Simulation summary

Compound  Space group  Case  Theory  Remark  Result  observed
Au5Ba  #191  La_{Ba}, 1/6 substitution  DFT-PBEsol  -  substitution energy E_sub -0.01 eV  -
Cu2Se2Tl(100) surface  #139  7.6 Å slab  BLYP  -  vacuum work function 4.78 eV  -
TiTa4VC4  C2/m  Mo substituting for Ta (site 1 of 2), 25% Mo  LAK  -  density of states within about 0.4 eV of the Fermi energy 0.356 states/eV per atom  -
2H-tin disulfide  -  freestanding sheet, N = 4 layers  r²SCAN+rVV10  -  energy of cleavage 0.27 J m-2  -
NbO8V3  #21  -  DFT-PBEsol  -  net magnetization 0.33 μB/atom  -
In8S3Se3Te2  #156  -  DFT (LDA)  -  volume 28.3 Å^3/atom  -
NbRu2Ti  #225  -  SevenNet-0 (machine-learned potential)  -  E_f -0.49 eV/atom  -
AlInGa6As8  I-42m  -  PW91  doubtful: it includes the strain energy of another functional's geometry  E_mix (ref. InGa3As4 and AlGa3As4, both P-4m2) -0.280 meV atom⁻¹  -
NiAs-type VP  P63/mmc  (11-20) surface, 12.4 Å film  DFT-PBE  doubtful: it includes the strain energy of another functional's geometry  E_surf 1.93 J m-2  -
hcp Cu  P63/mmc  (0001) surface, 12.3 Å film  PET-OMat-S (machine-learned potential)  -  E_surf 1.40 J m-2  Cu (Fm-3m): mean surface energy 1.73 J/m² (at high temperature, zero creep)
ordered In0.5Al0.5As(10-10) surface  #164  10.0 Å slab  DFT-PBEsol  -  vacuum work function 5.11 eV  -
AgAl(001) surface  #141  6.3 Å slab  DFT-r2SCAN  -  vacuum work function 4.44 eV  -
lithium chromate(V)  #31  F_{O} (site 2 of 3), doped with 12.5% fluorine  AM05  -  net spin magnetic moment per cell 3 μ_B; maximum site-projected spin moment 1.687 μ_B  -
SnGeO4  Cmmm  (010) surface, 6.6 Å film  DFT-HSE06  -  electron affinity (EA) 6.22 eV  -
Mo6S8Sb  #148  -  rev-vdW-DF2  doubtful  density of states within about 0.4 eV of the Fermi energy 0.411 states/eV per atom  -
MoSTe3W  #26  -  rev-vdW-DF2  -  lattice parameter a 3.437 Å; unit-cell parameter b 5.943 Å; unit-cell edge length c 13.97 Å; density ρ 8.082 g cm⁻³; avg. NN distance rNN 2.575 Å; avg. interlayer spacing 6.988 Å  -
Ba2ZrTiO6  Fm-3m  neutral O vacancy (site 2 of 3), 30-atom cell  DFT-PBEsol  -  average displacement of first-nearest-neighbor atoms away from the defect site 0.058 Å; displacement d_max of the most displaced host atom 0.072 Å  -
germanium carbide  #44  freestanding sheet, 1L nanosheet  vdW-DF-cx  doubtful: it includes the strain energy of another functional's geometry  E_f 0.83 eV/atom  -
AlB3Cr  #8  -  DFT-PBEsol  -  E_f -0.12 eV/atom  -
ReSTe  F-43m  (001) surface, 15.0 Å film  SevenNet-l3i5+D3(BJ) (machine-learned potential)  -  E_surf 0.82 J m-2  -
Bi4GeTe7  #164  I_{Te} (site 2 of 4), 1/21 substitution  DFT (LDA)  -  theoretical widest band gap in the vicinity of the Fermi level 0.253 eV; theoretical energy gap between occupied and unoccupied states 0.000 eV  undoped Bi4GeTe7 (P-3m1): band gap 0.22 eV (0 K)
CdZn4S4Se  R3m  (11-20) surface, 7.9 Å film  Stillinger-Weber (force field)  -  E_surf 1.03 J m-2  -
Al4Ni3(001) surface  #12  9.0 Å slab  AM05  doubtful: it includes the strain energy of another functional's geometry  E_surf 1.77 J m-2  -
InGaNAs  R3m  -  DFT-r2SCAN  -  density of states within about 0.2 eV of the Fermi energy 0.263 states/eV per atom  -
Rh2CuAl  Pmm2  -  DFT-r2SCAN  -  density of states within about 0.4 eV of the Fermi energy 0.811 states/eV per atom  -
scandium tantalate  #2  -  revTPSS  -  theoretical Eg (direct) 3.646 eV  -
β-silicon nitride(0001) surface  -  5.9 Å slab  DFT-r2SCAN  -  E_surf 2.93 J m-2  Si3N4 (phase not stated): mean surface energy 1.8 J/m² (powder, clean, not oxidised)
MgZnSn2O6  R3  neutral Zn vacancy, 40-atom cell, from the pure elements  DFT-r2SCAN  -  defect formation enthalpy ΔHf 7.06 eV  -
ordered Ge0.5Si2.5N4  #82  -  DFT-PBEsol  -  lattice parameter a 6.500 Å; unit-cell edge length c 6.547 Å  -
Na2Zn(101) surface  #140  9.0 Å slab  DFT-r2SCAN  doubtful: it includes the strain energy of another functional's geometry  E_surf 0.29 J m-2  -
MgCdSSe  P3m1  Sb substituting for Mg, 1 in 9  DFT-PBEsol  doubtful: the moment doesn't fit the electron count, so bands are partly filled on this k-mesh  net spin magnetic moment per cell 0.747 μ_B; maximum site-projected spin moment 0.159 μ_B  -
HP3-silicon disulfide(110) surface  -  14.0 Å slab  HSE06@PBE  -  theoretical bandgap 3.60 eV  -